Formula; Symmetry; Method; Remark; Result
Hf2V3In4; P63/mcm; GGA-PBE; -; largest on-site spin moment 2.070 μ_B
ilmenite-type zinc metastannate; -; PET-OMat-S (machine-learned potential); without LO-TO splitting; maximum zone-center phonon frequency (no LO-TO splitting) 583 cm-1